| crystal | space group | theory | result |
|---|---|---|---|
| NaLiF2 | Fd-3m | r2SCAN meta-GGA | density ρ 2.81 g cm⁻³; energy above the convex hull of competing phases 43 meV atom⁻¹; cohesive energy per atom 4.12 eV atom⁻¹ |
| YNbN2I2 | P21/m | r2SCAN+D4 | density ρ 5.07 g cm⁻³ |
| TaV2Al3B3 | Cmcm | DFT (PBE) | density ρ 6.31 g cm⁻³; energy above the convex hull of competing phases 82 meV atom⁻¹; cohesive energy per atom 5.83 eV atom⁻¹; total DOS at the Fermi energy 0.48 per eV per atom |
| Na3AuV2O4 | P-3m1 | DFT (PBE) | density ρ 5.83 g cm⁻³; energy above the convex hull of competing phases 107 meV atom⁻¹; cohesive energy per atom 4.62 eV atom⁻¹; total DOS at the Fermi energy 0.45 per eV per atom |